First-principles data

[HSE06 hybrid DFT] In7AlAs8 [F-43m], In vacancy, site 4a at 0 0 0: transition level ε(+/0) measured from the VBM = 0.69 eV, transition level ε(+/0) measured down from the CBM = 0.00 eV
[r2SCAN+rVV10 with HSE06 band edges] antimony thiophosphate [P1̄], Sb on the S site, Wyckoff 2i, at 0.2 0.87 0.75 in direct coordinates: transition level ε(+/0) measured from the VBM = 1.13 eV, transition level ε(+/0) measured down from the CBM = 1.62 eV, transition level ε(0/-) measured from the VBM = 1.26 eV, transition level ε(0/-) measured down from the CBM = 1.49 eV
[r2SCAN+rVV10 with HSE06 band edges] CdZn₄Te₄S [Imm2], Al substituting for Zn, Wyckoff position 4d (0, 0.41, 0.05): transition level ε(+/0) measured from the VBM = 2.00 eV, transition level ε(+/0) measured down from the CBM = 0.02 eV
[r2SCAN meta-GGA] m-zirconium(IV) oxide, complex formed by N substituting for O and Si substituting for Zr: transition level ε(3+/2+) measured from the VBM = 1.32 eV, transition level ε(2+/-) measured from the VBM = 1.49 eV